formula & symmetry & system & functional & remark & E_form [eV] \\
\hline
monoclinic Ni5Ir3Si8 & #8 & neutral nickel-site vacancy (next to 2 Ir, 2 Ni and 6 Si), 32-atom cell, from the pure elements & DFT-LDA & doubtful: it includes the strain energy of another functional's geometry & 2.5 \\